DFT results

Q: What does GGA-PBEsol give for tetragonal YSc2InN (space group P4/mmm, no. 123) (+0.75% [110] uniaxial strain)?
A: The average DOS within approximately ±0.2 eV of the Fermi level is 0.459 states/eV per atom, the strain energy is 0.710 meV/atom and the uniaxial stress (tension positive) is 1.605 GPa.

Q: What does OFR2 give for tetragonal CoMn3Ni4 (space group P4/mmm, no. 123) (+2.4% [110] uniaxial strain) (remark: not the ground state)?
A: The average DOS within approximately ±0.2 eV of the Fermi level is 1.124 states/eV per atom, the spin polarisation in the vicinity of the Fermi level is 20.68 % and the maximum spin magnetic moment on a single atom is 2.016 Bohr magnetons.

Q: What does vdW-DF3-opt1 give for SrMgSn3 (space group I-4m2)?
A: The average DOS within approximately ±0.2 eV of the Fermi level is 0.495 states/eV per atom.

Task: estimate the GGA-PBEsol result for tetragonal CdNbIr2 (space group P4/mmm, no. 123).
Answer: average DOS within approximately ±0.2 eV of the Fermi level 0.705 states/eV per atom, ⟨vF⟩ 5.426 10⁵ m/s, modulus of rigidity (Hill average) 74.78 GPa, VRH-averaged elastic modulus E 199.7 GPa, elastic stiffness c11 289.4 GPa and elastic stiffness c12 128.6 GPa

Task: estimate the HSE result for LaNiPdAs2 (space group I-4m2) (+1% biaxial strain in the (110) plane).
Answer: average DOS within approximately ±0.2 eV of the Fermi level 0.274 states/eV per atom, strain energy 1.934 meV/atom and average in-plane stress (σxx + σyy)/2 (tensile > 0) 1.563 GPa

Q: What does r2SCAN+rVV10 give for Mn2Fe2HfZrSi4 (space group C222) (+3.6% shear strain between [010] and [001])?
A: The average DOS within approximately ±0.2 eV of the Fermi level is 0.407 states/eV per atom, the spin polarisation in the vicinity of the Fermi level is 25.48 % and the maximum spin magnetic moment on a single atom is 2.725 Bohr magnetons.

Task: estimate the vdW-DF result for orthorhombic TiRuNiZn (space group Pmmm, no. 47).
Answer: average DOS within approximately ±0.2 eV of the Fermi level 0.243 states/eV per atom and ⟨vF⟩ 3.660 10⁵ m/s

Task: estimate the LDA result for orthorhombic NbMoSi (space group Fmmm, no. 69).
Answer: average DOS within approximately ±0.2 eV of the Fermi level 0.859 states/eV per atom

Task: estimate the optB86b-vdW result for NbBSe (space group R-3m).
Answer: average DOS within approximately ±0.2 eV of the Fermi level 0.242 states/eV per atom

Q: What does GGA-PBEsol give for orthorhombic Y2AlSi2 (space group Immm, no. 71)?
A: The average DOS within approximately ±0.2 eV of the Fermi level is 0.486 states/eV per atom, the orientationally averaged unscreened plasma frequency is 3.951 eV and the (ρλ)_avg over directions is 16.51 10⁻¹⁶ Ω m².

Q: What does optB88-vdW give for orthorhombic Ti2Nb2CN3 (space group Amm2, no. 38)?
A: The average DOS within approximately ±0.2 eV of the Fermi level is 0.727 states/eV per atom.

Q: What does r²SCAN give for orthorhombic BaPtInSn2 (space group Imm2, no. 44) (biaxially strained by -1.6% in the (001) plane)?
A: The average DOS within approximately ±0.2 eV of the Fermi level is 0.380 states/eV per atom, the strain energy is 4.047 meV/atom and the average in-plane stress (σxx + σyy)/2 (tensile > 0) is -1.483 GPa.

Q: What does HSE give for orthorhombic WNbC2 (space group Pmm2, no. 25) (constrained to the WMoC2 lattice)?
A: The average DOS within approximately ±0.2 eV of the Fermi level is 0.465 states/eV per atom and the ⟨vF⟩ is 4.660 10⁵ m/s.

Q: What does BLYP give for Hf2VCN2 (space group Cm) (on the lattice of Nb2VCN2)?
A: The average DOS within approximately ±0.2 eV of the Fermi level is 0.664 states/eV per atom.

Task: estimate the GGA-PBEsol result for tetragonal LaCo2SiGe (space group I4mm, no. 107).
Answer: average DOS within approximately ±0.2 eV of the Fermi level 0.801 states/eV per atom, modulus of rigidity (Hill average) 73.92 GPa, VRH-averaged elastic modulus E 185.9 GPa, elastic stiffness c11 227.4 GPa, elastic stiffness c12 80.66 GPa and elastic stiffness c13 98.60 GPa

Q: What does GGA-PBEsol give for tetragonal MoPtNi2 (space group I4/mmm, no. 139)?
A: The average DOS within approximately ±0.2 eV of the Fermi level is 0.798 states/eV per atom, the ⟨vF⟩ is 3.476 10⁵ m/s, the modulus of rigidity (Hill average) is 105.6 GPa, the VRH-averaged elastic modulus E is 280.3 GPa, the elastic stiffness c11 is 390.1 GPa and the elastic stiffness c12 is 226.4 GPa.

Q: What does r²SCAN give for monoclinic BaLaN4 (space group C2, no. 5)?
A: The average DOS within approximately ±0.2 eV of the Fermi level is 0.537 states/eV per atom, the orientationally averaged unscreened plasma frequency is 4.612 eV and the (ρλ)_avg over directions is 11.97 10⁻¹⁶ Ω m².

Task: estimate the r2SCAN+SOC result for rhombohedral BaCuZnIn (space group R3m, no. 160).
Answer: average DOS within approximately ±0.2 eV of the Fermi level 0.568 states/eV per atom and ⟨vF⟩ 4.622 10⁵ m/s

Q: What does vdW-DF-cx give for cubic Ta3Ru (space group Fm-3m, no. 225)?
A: The average DOS within approximately ±0.2 eV of the Fermi level is 0.591 states/eV per atom, the ⟨vF⟩ is 5.190 10⁵ m/s and the relative total energy (P4/mmm phase taken as zero) is 54.03 meV/atom.

Task: estimate the GGA-PBEsol result for tetragonal MnFe2Rh (space group I4/mmm, no. 139) (remark: doubtful: the run may have ended in a false, metastable or unconverged electronic or spin state).
Answer: average DOS within approximately ±0.2 eV of the Fermi level 1.477 states/eV per atom, ⟨vF⟩ 3.330 10⁵ m/s and maximum spin magnetic moment on a single atom 0.000 Bohr magnetons

Task: estimate the r2SCAN-L result for rhombohedral Sr2Au3Ge (space group R-3m, no. 166).
Answer: average DOS within approximately ±0.2 eV of the Fermi level 0.412 states/eV per atom

Q: What does r²SCAN give for tetragonal Cr2Pd (space group P4/nmm, no. 129) (under an applied pressure of 2 GPa)?
A: The average DOS within approximately ±0.2 eV of the Fermi level is 0.899 states/eV per atom.

Q: What does r2SCAN-L give for orthorhombic WPd2 (space group Immm, no. 71) (biaxially strained by +3% in the (001) plane)?
A: The average DOS within approximately ±0.2 eV of the Fermi level is 0.616 states/eV per atom, the ⟨vF⟩ is 4.941 10⁵ m/s, the strain energy is 35.95 meV/atom and the average in-plane stress (σxx + σyy)/2 (tensile > 0) is 12.41 GPa.

Q: What does HSE give for tetragonal KCu4S3 (space group P4/mmm, no. 123) (remark: doubtful: the average over energy may be far from the value at the Fermi level itself, and can even change the other way)?
A: The average DOS within approximately ±0.2 eV of the Fermi level is 0.335 states/eV per atom.

Q: What does GGA-PBEsol give for orthorhombic NbMoAgAl5 (space group Pmm2, no. 25)?
A: The average DOS within approximately ±0.2 eV of the Fermi level is 0.341 states/eV per atom, the modulus of rigidity (Hill average) is 89.78 GPa, the VRH-averaged elastic modulus E is 222.2 GPa, the Poisson's ratio from the Hill-averaged bulk and shear moduli is 0.237, the longitudinal sound velocity vl (polycrystalline) is 6.711 km/s and the S-wave velocity of the polycrystalline material is 3.939 km/s.

Q: What does rVV10 give for SnPtS2Te2 (space group P3m1)?
A: The average DOS within approximately ±0.2 eV of the Fermi level is 0.417 states/eV per atom.

Task: estimate the r²SCAN result for tetragonal Ti3Pd5 (space group P4/mmm, no. 123) (biaxially strained by +3% in the (001) plane).
Answer: average DOS within approximately ±0.2 eV of the Fermi level 0.591 states/eV per atom, strain energy 22.12 meV/atom and average in-plane stress (σxx + σyy)/2 (tensile > 0) 7.580 GPa

Task: estimate the GGA-PBEsol result for monoclinic NiAl2 (space group P2_1/m, no. 11).
Answer: average DOS within approximately ±0.2 eV of the Fermi level 0.461 states/eV per atom, orientationally averaged unscreened plasma frequency 4.788 eV and (ρλ)_avg over directions 11.87 10⁻¹⁶ Ω m²

Q: What does r2SCAN+rVV10 give for trigonal CuNi2InSb (space group P3m1, no. 156)?
A: The average DOS within approximately ±0.2 eV of the Fermi level is 0.340 states/eV per atom.

Task: estimate the GGA-PBEsol result for ScTa3Zr2 (space group P-62m).
Answer: average DOS within approximately ±0.2 eV of the Fermi level 1.286 states/eV per atom

Task: estimate the r²SCAN result for hexagonal ordered ScTe0.5Se0.5 (space group P-6m2, no. 187).
Answer: average DOS within approximately ±0.2 eV of the Fermi level 0.645 states/eV per atom, ⟨vF⟩ 3.042 10⁵ m/s, orientationally averaged unscreened plasma frequency 2.771 eV, intraband plasma frequency ωp (E ∥ ab) 2.628 eV, Drude plasma frequency for light polarized along c 3.036 eV and (ρλ)_avg over directions 23.62 10⁻¹⁶ Ω m²

Task: estimate the vdW-DF2 result for rhombohedral MgZr2N (space group R3m, no. 160).
Answer: average DOS within approximately ±0.2 eV of the Fermi level 0.718 states/eV per atom and ⟨vF⟩ 3.020 10⁵ m/s